crystal  symmetry  system  method  remark  oxygen-17 hyperfine interaction tensor eigenvalue closest to zero [MHz]  principal component of A(¹⁷O) with the second-largest magnitude [MHz]  ¹⁷O A-tensor eigenvalue of largest magnitude [MHz]  A_iso^core(¹⁷O) [MHz]
θ-aluminium oxide  -  vacancy–fluorine complex (v_O–F_O), charge 0, spin 1/2, on the O site with 3 Al at a mean 1.83 Å and the O site with 3 Al at a mean 1.79 Å, about C1 symmetry, nucleus: O with 3 Al at 1.78 to 1.84 Å, 3.39 Å from the atom with the most spin  HSE06  -  -41.0  -41.5  -53.1  2.09
ferroelectric orthorhombic hafnium dioxide  -  zirconium–titanium complex (Zr_Hf–Ti_Hf), charge -2, spin 1, about C1 symmetry, nucleus: O with 3 Hf at 2.11 to 2.17 Å and 1 Ti at 2.19 Å, 2.19 Å from the atom with the most spin  HSE06  the electron may be partly the host's own  1.41  1.98  3.17  0.26
magnesium monoxide  -  nitrogen–lithium complex (N_O–Li_Mg), charge +3, spin 1/2, about Cs symmetry, nucleus: O with 6 Mg at 2.09 to 2.15 Å, 2.56 Å from the atom with the most spin  HSE06  -  2.52  2.98  -10.7  3.37
monoclinic gallia  -  vacancy–carbon complex (v_O–C_O), charge -1, spin 1/2, on the O site with 3 Ga at a mean 1.91 Å and the O site with 4 Ga at a mean 2.01 Å, about Cs symmetry, nucleus: O with 3 Ga at 1.83 to 1.95 Å, 3.53 Å from the atom with the most spin, mean of 2 alike  HSE06  this charge is never the stable one  -6.83  -6.96  -11.2  0.81
hafnium zirconate  Pc  yttrium–magnesium complex (Y_Hf–Mg_Hf), polar orthorhombic phase, Hf and Zr in alternate (001) planes, charge 0, spin 1/2, about C1 symmetry, nucleus: O with 2 Hf at 2.09 to 2.13 Å, 1 O at 2.17 Å and 1 Zr at 2.21 Å, 2.17 Å from the atom with the most spin  HSE06  a lower, rearranged state exists  -1.82  -2.28  -179  50.4
m-zirconium oxide  -  yttrium–germanium complex (Y_Zr–Ge_Zr), charge 0, spin 1/2, about C1 symmetry, nucleus: O with 3 Zr at 2.06 to 2.15 Å, 2.76 Å from the atom with the most spin  HSE06  a lower, rearranged state exists  -0.25  -0.38  -9.31  2.34
α-quartz silicon(IV) oxide  P3221  potassium–magnesium complex (K_i–Mg_Si), charge 0, spin 1/2, about C1 symmetry, nucleus: O with 2 Si at 1.64 to 1.66 Å and 1 K at 2.77 Å, 5.01 Å from the atom with the most spin  HSE06  HSE06, which gave the structure, may spread the hole too far  -5.39  -5.50  -10.7  1.18
cubic Y2O3  Ia-3  Si on Y's site next to Zr on Y's site, charge +1, spin 1/2, on the Y site with 6 O at a mean 2.28 Å and the Y site with 6 O at a mean 2.28 Å, about C1 symmetry, nucleus: O with 4 Y at 2.24 to 2.31 Å, 4.25 Å from the atom with the most spin  HSE06  this charge is never the stable one  -8.50  -8.87  -15.6  1.42
zinc monoxide  -  sodium–copper complex (Na_Zn–Cu_Zn), charge 0, spin 1, about Cs symmetry, nucleus: O with 1 Cu at 1.84 Å, 2 Zn at 1.97 Å and 1 Na at 2.25 Å, 1.84 Å from the atom with the most spin  HSE06  -  -4.37  4.51  -62.7  21.4
tetragonal germanium oxide  -  mercury dopant on a germanium site, charge 0, spin 1, about D2h symmetry, nucleus: O with 2 Ge at 1.84 to 1.87 Å and 1 Hg at 2.08 Å, 2.08 Å from the atom with the most spin, mean of 4 alike  HSE06  -  -11.4  -11.8  -72.6  16.8
hafnium(IV) silicate  I41/amd  nitrogen–fluorine complex (N_O–F_O), charge -1, spin 1/2, about Cs symmetry, nucleus: O with 1 Si at 1.66 Å and 2 Hf at 2.14 Å, 2.7 Å from the atom with the most spin  HSE06  this charge is never the stable one  -70.8  -70.9  -104  7.51